At the DFT (PBE) level, PtCo3Si4 (space group P4mm) shows a density of states within about 0.2 eV of the Fermi level of 0.799 states/eV per atom, a spin polarisation near the Fermi level of -48.52 % and a largest spin moment on one atom of 0.656 μB.

At the DFT-LDA level, trigonal HgCdSeTe (space group P3m1, trigonal) shows a volume of 29.9 Å³/atom.